| compound | case | theory | remark | Al 2p core-level shift with respect to the mean binding energy in the interior of a-Al2O3 without the defect [eV] |
|---|---|---|---|---|
| amorphous Al2O3 on β-Ga2O3(-201) | Al atom (bonded to 4 O at 1.78 to 1.86 Å; 1.7 Å from the defect's centre; 3.0 Å into the amorphous Al2O3 from the interface) at an O vacancy (charge +2; 1.9 Å into the amorphous Al2O3 from the interface) in a stack | HSE06 ΔSCF | atoms' shifts narrowly missed their lab check; one small model of the interface; the glass has partly ordered; the frozen core made Al's shifts 12% off in test molecules | 1.16 |
| Al2O3 on 4H-SiC(0001) | Al atom (bonded to 2 O at 1.78 to 1.84 Å, 1 C at 2.00 Å and 1 Al at 2.49 Å; 2.0 Å from the defect's centre; 1.1 Å into the amorphous Al2O3 from the interface at the C face (000-1) of 4H-SiC) at an O vacancy (charge -2; 1.8 Å into the amorphous Al2O3 from the interface at the C face (000-1) of 4H-SiC) in a stack | r2SCAN ΔSCF on HSE06 geometries | atoms' shifts narrowly missed their lab check; one small model of the interface; the frozen core made Al's shifts 12% off in test molecules | -3.06 |